{"compound": "Ba3Sr3As2PBr3", "space_group": "Cm", "method": "r2SCAN", "remark": "without LO-TO splitting", "highest zone-center phonon frequency [cm-1]": 219}